Formula; Symmetry; System; Theory; Remark; Result; observed
γ-titanium aluminide; P4/mmm; -; DFT (r2SCAN); -; "near-Fermi-level density of states (DOS, window half-width ≈ 0.2 eV) 0.806 states/eV per atom; Fermi velocity averaged over the Fermi surface 4.046 10⁵ m/s"; -
HfWO5; C2/m; -; DFT (r2SCAN); -; "cell length a 7.713 Å; b lattice parameter 7.797 Å; c-axis lattice parameter 6.845 Å; theoretical density 7.460 g/cm^3; mean nearest-neighbor separation 1.885 Å; β angle of the conventional unit cell 106.9 °"; -
Bi5SbS4Te5; P3m1; -; r2SCAN0; doubtful: the k-points may have missed a band edge, or a crossing of bands; calculated E_gap 1.37 eV; -
rhombohedral S; R-3; at 1 GPa; DFT (r2SCAN); -; conduction-band effective mass 1.02 m_e; -
Os6BSi2; P-62m; in the unit cell of Fe6BSi2; DFT-PBEsol; -; "near-Fermi-level density of states (DOS, window half-width ≈ 0.2 eV) 0.556 states/eV per atom; elastic modulus C11 901.8 GPa; elastic modulus C12 789.1 GPa; elastic modulus C13 777.0 GPa; elastic modulus C33 514.7 GPa; elastic modulus C44 382.4 GPa"; -
cadmium stannate; Fddd; -; DFT (r2SCAN); -; conduction-band effective mass 0.18 m_e; Cd2SnO4 (phase not stated): electron mass = 0.11 m_e (film, 4.7e+19 carriers per cm³, degenerate n-type, varies with carrier density)
Sn2H7N3O2; P-1; -; TASK; doubtful; hole effective mass (harmonic mean over directions) 1.726 m_e; -
Y8Pd; P-62m; -; DFT (LDA); -; calculated E_gap 0.00 eV; -
Fe2SnSi; P4/mmm; -; MACE-MPA-0 (machine-learned potential); without LO-TO splitting; top zone-centre optical mode 250 cm-1; -
Pb2GeMgTe4; Cmmm; at p = 2 GPa; TPSS; -; calculated E_gap 0.00 eV; -
Sc3CoIn; P63/mmc; -; WC; -; near-Fermi-level density of states (DOS, window half-width ≈ 0.2 eV) 0.980 states/eV per atom; -
strontium pyroborate; Immm; -; mBEEF; -; enthalpy of formation -3.02 eV/atom; -
LaHgSbS; R-3m; ε_biax = -1.2% in the (0001) plane; DFT-PBEsol; -; calculated E_gap 0.00 eV; -
MgNiO2; Pmmm; -; DFT-PBEsol; -; enthalpy of formation -1.74 eV/atom; -
C7H10Se5; P1; -; DFT (r2SCAN); -; calculated lowest direct bandgap 1.751 eV; -
Rb2AgHoF6; I4/m; in the unit cell of Rb2NaHoF6; DFT-PBEsol; -; "mean nearest-neighbor separation 2.289 Å; ⟨d⟩ from the Ag site to its 6 NNs 2.355 Å"; -
Al2InGaSe2S2; Cm; ordering with Cm symmetry, 67% of pairs unlike; vdW-DF-C09; doubtful: it includes the strain energy of another functional's geometry; total energy minus that of the Cm configuration in which 0% of pairs are unlike -6.517 meV atom⁻¹; -
ZrCo2Sb; P63/mmc; -; DFT-PBEsol; -; "elastic modulus C33 256.5 GPa; elastic modulus C44 79.22 GPa; Poisson's ratio from the Hill-averaged bulk and shear moduli 0.304; isotropic aggregate VP 5.648 km/s; vt (polycrystal) 2.997 km/s; θD^el 402.4 K"; -
Pt4Cd3Al; I4/mmm; -; DFT-PBEsol; -; "near-Fermi-level density of states (DOS, window half-width ≈ 0.2 eV) 0.248 states/eV per atom; VRH shear modulus G 62.22 GPa; E_VRH 167.1 GPa; elastic modulus C11 234.9 GPa; elastic modulus C12 146.4 GPa; elastic modulus C13 146.3 GPa"; -
LuV2; P6/mmm; -; DFT-PBEsol; -; calculated E_gap 0.00 eV; -
MgNi4Ga3; R-3m; -; SCAN+rVV10; -; near-Fermi-level density of states (DOS, window half-width ≈ 0.2 eV) 0.436 states/eV per atom; -
Sr2RuAuZn6; C2/m; -; r2SCAN+SOC; doubtful: it includes the strain energy of another functional's geometry; enthalpy of formation -0.25 eV/atom; -
K2SrZn2Se3S; P1; ordering with P1 symmetry, 44% of pairs unlike; WC; doubtful: it includes the strain energy of another functional's geometry; enthalpy of formation -1.19 eV/atom; -
Pd6FeAl2; Fmmm; -; OFR2; doubtful: it includes the strain energy of another functional's geometry; enthalpy of formation -0.53 eV/atom; -
Y5Ti3N8; R-3m; +0.8% [1-100] uniaxial strain; DFT-PBEsol; -; "near-Fermi-level density of states (DOS, window half-width ≈ 0.4 eV) 0.271 states/eV per atom; elastic strain energy 0.831 meV atom⁻¹; uniaxial stress (tension positive) 2.705 GPa"; -
C28H22O2S4; P21/c; at 1 GPa; DFT (LDA); -; hole effective mass (harmonic mean over directions) 1.350 m_e; -
Zn2In2GaGe; P-1; ordering with P-1 symmetry, 67% of pairs unlike; DFT (r2SCAN); -; "theoretical density 7.005 g/cm^3; mean nearest-neighbor separation 2.673 Å; cell length a 5.495 Å; b lattice parameter 6.356 Å; c-axis lattice parameter 7.464 Å"; -
WV4C5; P3m1; -; hybrid DFT (HSE06); -; near-Fermi-level density of states (DOS, window half-width ≈ 0.2 eV) 0.405 states/eV per atom; -
HfV3O6; R-3; ε_biax = -1.6% in the (0001) plane; PET-MAD-S 1.6 (machine-learned potential); -; "elastic strain energy 5.261 meV atom⁻¹; ⟨σ∥⟩ (tension positive) -4.341 GPa"; -
RaHg2P2; P-3m1; -; DFT-PBEsol; -; cell volume per atom 25.9 Å³/atom; -
CoAl2TeO8; Cmmm; -; DFT-PBEsol; -; "near-Fermi-level density of states (DOS, window half-width ≈ 0.4 eV) 0.201 states/eV per atom; spin polarisation of the electronic states near the Fermi level -62.91 %; maximum atom-resolved spin moment 0.595 μ_B"; -
Fe5Pt4Ni4; I4/m; -; BEEF-vdW; doubtful: it includes the strain energy of another functional's geometry; enthalpy of formation -0.09 eV/atom; -